DFT results

PtCo2Pd (space group P3m1, #156)
functional: HSEsol
calculated band gap: 0.00 eV

W6Si3C2N (space group P2, #3), +1% (001) biaxial strain
functional: HSE06
calculated band gap: 0.00 eV

Zn2Sb2O7 (space group C2/m), +2.4% uniaxial strain along [001]
functional: GW (G0W0 from HSE06)
calculated band gap: 4.33 eV

CsCuAs (space group C2/m, #12), (100) in-plane biaxial strain of -1.5%, no out-of-plane cell relaxation
functional: HSE06
calculated band gap: 0.00 eV